According to HSE06 ΔSCF on r2SCAN+rVV10 geometries, a surface Hf atom (bonded to 6 O, and to F of the adsorbate; 1.2 Å below the adsorbate-free surface's top heavy atom) beside intact adsorbed hexafluoroacetylacetone (enol) on hydroxylated monoclinic HfO2(001), with 7.6 bridging OH per nm² (coverage 0.95 per nm²) (remark: its lab check passed, but had no case like this; its calibration, in a metal, may not carry over; at best metastable, as a reacted form is lower; less sure for a transition metal in a compound) has a Hf 4f7/2 core-level binding energy (CLBE, from the surface's pre-adsorption vacuum level, aligned to one measured peak) of 21.97 eV.
At the ωB97M-V on a saddle from the learned potential OrbMol-v2 level, the gas-phase oxidative addition NbHCp2 + CH3OH → NbH2(CH3O)Cp2 (remark: not checked against measurements; DFT didn't confirm this saddle) shows a transition-state electronic energy relative to the separated reactants, triplet path of 222.4 kJ mol⁻¹.
At the LAK on r2SCAN geometries level, InAlP<sub>2</sub> (P-4m2) with 1.56% Se substitution for P (3.4×10²⁰ cm⁻³) (ordered alloy, periodic dopants in charge state q = 0, undoped lattice parameters from r2SCAN, w/o SOC) (remark: not checked against measurements) shows a cell volume times rms matrix element of the dopant potential between conduction states separated by 1.11 Å⁻¹ and lying 0.14 eV from the band edge of 98 eV Å³.
According to transition-state theory with Eckart tunneling on r2SCAN-D4//ωB97X-D3(BJ), the gas-phase ligand-exchange reaction InCl<sub>3</sub> + SiH<sub>2</sub>I<sub>2</sub> → InCl<sub>2</sub>I + SiH<sub>2</sub>ClI (remark: not checked against measurements) has a decadic logarithm of the reaction rate constant in cm³ per molecule per second at 100 °C in the high-pressure limit of -17.8, a decadic logarithm of the reaction rate constant in cm³ per molecule per second at 200 °C in the high-pressure limit of -17.2, a decadic logarithm of the reaction rate constant in cm³ per molecule per second at 300 °C in the high-pressure limit of -16.8 and a decadic logarithm of the reaction rate constant in cm³ per molecule per second at 400 °C in the high-pressure limit of -16.5.
According to DFT-r2SCAN, an O atom (bonded to 2 In and 2 Ga; to 2 In and 1 Ga without the defect; 2.57 Å from the defect) at an O vacancy (charge 0; the missing O was bonded to 1 In and 3 Ga; nearest metals Ga at 1.6 Å, Ga at 1.7 Å, Ga at 2.3 Å, In at 2.7 Å and Ga at 3.2 Å) in amorphous In-Ga oxide (In:Ga = 1:2) (remark: such values missed their lab check; a learned potential made the glass) has an oxygen-17 quadrupolar coupling C_Q of -2.91 MHz and a quadrupole asymmetry parameter η of 0.66.
At the DFT-PBEsol level, Bi at the Σ13 (510)[001] symmetric tilt grain boundary in bcc Mo (one solute atom per 0.76 nm²) (remark: only its sign in r2SCAN was checked against measurements) shows a solute-induced change in the work of separation per solute atom in the Rice-Wang model, lowest-energy site on either fracture surface (negative = embrittling) of -2.62 eV.
According to r2SCAN+rVV10, a bilayer of GaSe-type In2SeTe (Se-In-In-Te from the bottom) on GaSe-type In2SeTe (Te-In-In-Se from the bottom) with its upper layer shifted 5/6 of the cell's long diagonal from AbbA AccA stacking (sites lettered from the bottom, anions in capitals, AbbA BaaB is at 1/3) (remark: not checked against measurements) has an energy difference from the AbbA BaaB stacking of 68.00 meV per unit cell and an interlayer separation measured between the facing planes of atoms of 3.553 angstrom.
At the DFT-HSE06 level, Cd replacing Sb in BiSbTe<sub>3</sub> (P2/m) (ordered compound, μ<sub>i</sub> set to the pure elements) (remark: an unsure finite-size correction; not checked against measurements) shows a ΔH<sub>f</sub> (E<sub>F</sub> = E<sub>VBM</sub> + E<sub>g</sub>/2) of -0.62 eV, a lowest-formation-energy charge state at midgap of -1 e and an E<sub>f</sub>(q = -1, E<sub>F</sub> = E<sub>VBM</sub>) of -0.30 eV.
At the DFT-HSE06 level, Fe replacing Si in disilicon dinitride oxide (Cmc2<sub>1</sub>) (M<sub>tot</sub> = 5 μ_B at q = -1, M<sub>tot</sub> = 4 μ_B at q = -2) (remark: such values missed their lab check) shows a 0 K emission peak width (FWHM) for capture of a CBM electron by the -1 charge state of 0.55 eV and an emission FWHM at 0 K for hole capture in charge state -2 of 0.56 eV.
At the DFT-r2SCAN level, an O atom (bonded to 3 Ga; 2.58 Å from the defect) at interstitial H (charge -1; as H on metal; nearest metals Zn at 1.7 Å, Ga at 1.7 Å, Ga at 2.6 Å, Ga at 2.6 Å and Ga at 3.3 Å) in amorphous Ga-Zn mixed oxide with a molar Ga-to-Zn ratio of 5:1 (remark: not checked against measurements; a learned potential made the glass; usually not the lowest form at this charge; without the cell's charged background, about 0.2 eV higher per unit of positive charge; with the core hole its sign may differ) shows an initial-state contribution to the O 1s binding energy shift from the average over O atoms in the defect-free film of 0.36 eV and an O 1s binding energy shift in the initial-state approximation, relative to the same atom without the defect of -0.16 eV.
According to DFT-HSE06, near-interface O vacancy in HfSiO<sub>4</sub>/Si(001) (2.9 Å into the amorphous HfSiO4 from interface 2, the lower (001) face of Si against HfSiO4, at a site bonded to 3 Hf, Fermi level at the VBM of Si, against O2 molecules) (remark: one site in one model; includes a wider rearrangement of the stack; the carrier is trapped on other atoms nearby; not converged with the cell's size; not checked against measurements) has a defect formation energy E<sub>f</sub> for q = +1 of 4.97 eV.
According to DFT-HSE06, N at a substitutional site complexed with Se at a substitutional site in silicon (charge 0, spin 1/2, about C3v symmetry, nucleus: Si with 1 N at 1.83 Å and 3 Si at 2.36 to 2.43 Å, 4.62 Å from the atom with the most spin, mean of 3 alike) (remark: the cell is far too small for this state; sensitive to the k-mesh; rough, as it's sensitive to the k-mesh; the isotropic part lacks core polarization) has a ²⁹Si isotropic hf coupling (A<sub>xx</sub> + A<sub>yy</sub> + A<sub>zz</sub>)/3 of -4.32 MHz and an anisotropic part b of the silicon-29 hyperfine interaction (where A∥ = a + 2b) of -1.11 MHz.